Computed values

## CuSbSnS4 (Imma), Hg substituting for Sb, 1 in 4
LDA results
N(E) within ~0.4 eV of EF: 0.280 states/eV per atom

## spinel Fe2MnO4, Pt_Fe, on 1 of 8 sublattice sites
r2SCAN results
substitution energy E_sub: 2.53 eV